DFT results

Task: estimate the r2SCAN shifted to the HSE06 gap result for Li₂TlInF₆ [#148].
Answer: lowest photon energy with direct absorption coefficient α_dir ≥ 1 μm⁻¹ 6.11 eV, theoretical absorption onset relative to the band gap 0.34 eV, lowest photon energy with direct absorption coefficient α_dir ≥ 10 μm⁻¹ 6.19 eV, direct absorption coefficient at 589 nm 0.00 per μm and theoretical maximum power conversion efficiency of a 0.5 μm thick solar cell from direct absorption 0.0 %

Q: What does r2SCAN+U give for Be₂MnF₆ [#15]?
A: The magnetic moment per atom is 0.56 Bohr magnetons per atom.

Q: What does r2SCAN give for ScHf₂Ni₉ [#123]?
A: The minimum hafnium–nickel bond distance d_min is 2.59 Å, the smallest nickel–nickel separation d_min is 2.60 Å and the minimum scandium–nickel bond distance d_min is 2.60 Å.

Task: estimate the r2SCAN result for PtCu₂Au [#65].
Answer: reflectivity at 450 nm 57 %, reflectivity at 550 nm 64 %, reflectivity at 633 nm 67 % and reflectivity at 650 nm 67 %

Q: What does r2SCAN+rVV10 give for RbErZnS₃ [#63]?
A: The ⟨V_Bader⟩(Rb) is 27.2 Å³, the ⟨V_Bader⟩(Er) is 14.5 Å³, the ⟨V_Bader⟩(Zn) is 12.7 Å³ and the ⟨V_Bader⟩(S) is 31.4 Å³.

Q: What does r2SCAN+rVV10 give for CoNb2S6 [P-1]?
A: The Co 3d contribution to N(E_F) in states per eV per Co atom is 0.16, the Nb 4d contribution to N(E_F) in states per eV per Nb atom is 0.26 and the S 3p contribution to N(E_F) in states per eV per S atom is 0.061.

Task: estimate the r2SCAN result for Au₆Ga₂Sn [#12].
Answer: reflectivity at 450 nm 67 %, reflectivity at 550 nm 74 %, reflectivity at 633 nm 75 % and reflectivity at 650 nm 76 %

Q: What does r2SCAN give for LiSr₂ReN₄ [#11]?
A: The 11 component of the elastic stiffness tensor in Voigt notation is 184 GPa, the 12 component of the elastic stiffness tensor in Voigt notation is 41.1 GPa, the 13 component of the elastic stiffness tensor in Voigt notation is 57.2 GPa, the 22 component of the elastic stiffness tensor in Voigt notation is 165 GPa, the 23 component of the elastic stiffness tensor in Voigt notation is 36.5 GPa and the 33 component of the elastic stiffness tensor in Voigt notation is 134 GPa.

Task: estimate the r2SCAN result for BaMg4Au4 [P42/nmc].
Answer: atomic volume 23.1 Å³ per atom

Task: estimate the r2SCAN+rVV10 result for CaPb₂P₂ [#194].
Answer: in-plane (ab) hole effective mass 0.52 m₀ and c-axis hole effective mass 0.12 m₀

Q: What does r2SCAN give for YRuB [#187]?
A: The Y 4d contribution to N(E_F) in states per eV per Y atom is 0.56, the Ru 4d contribution to N(E_F) in states per eV per Ru atom is 0.32 and the B 2p contribution to N(E_F) in states per eV per B atom is 0.18.

Task: estimate the r2SCAN result for RbBa₂SbO₅ [#71].
Answer: energy above the convex hull 0.0 meV atom⁻¹, E_coh 4.72 eV per atom, crystallographic density D_x 5.82 g/cm^3 and formation enthalpy with spin-orbit coupling -2.317 eV per atom

Task: estimate the r2SCAN+rVV10 result for GeClF3 [P21].
Answer: theoretical energy band gap 5.20 eV

Q: What does r2SCAN give for Ba₂Ag₃Al₅ [#72]?
A: The lightness (L*) is 78, the a* (CIELAB colour) is 5, the b* coordinate in CIELAB colour space is 4 and the chroma in the CIE L*a*b* colour space is 7.

Q: What does r2SCAN give for Sc3Ga3Al2 [Cmcm]?
A: The 44 component of the elastic stiffness tensor in Voigt notation is 47.1 GPa, the 55 component of the elastic stiffness tensor in Voigt notation is 61.2 GPa and the 66 component of the elastic stiffness tensor in Voigt notation is 63.8 GPa.

Task: estimate the r2SCAN result for Ca₂Mg₃Ni₂ [#12].
Answer: absorptive part of the interband relative permittivity at 3 eV 6.9 and absorptive part of the interband relative permittivity at 5 eV 2.5